Zn2Cu [P4/nmm], -3.6% biaxial strain in the (001) plane by HISS -> density of states within about 0.2 eV of the Fermi level 0.181 states/eV per atom, energy relative to the unstrained cell 5.773 meV/atom, mean in-plane stress, positive in tension -1.545 GPa
CdRuPdIn [F-43m], on the lattice of MgRuPdIn by MS2 -> density of states within about 0.2 eV of the Fermi level 0.409 states/eV per atom, mean Fermi velocity 5.503 10⁵ m/s
Ba5Au2O8 [I4/mmm] by WC -> volume 17.3 Å³ per atom
AgAl2S3I [Cm], on the lattice of AgGa2S3I by r²SCAN (remark: without LO-TO splitting) -> highest zone-center phonon frequency 462 cm⁻¹